Computed values

Q: What does r²SCAN give for Cs$_2$ZnTiO$_4$ [I$\bar{4}$]?
A: The r2SCAN-calculated ε$_{inf}$ is 3.41.

Task: estimate the r²SCAN result for ScWN$_3$ [R3c].
Answer: r2SCAN-calculated ε$_{inf}$ 11.28